Simulation summary

DFT-PBE gives HfMgSi2O7 (C2) (+3% axial strain along [010] at fixed cross-section) (remark: doubtful) a mh* (harmonic average over directions) of 2.713 m0.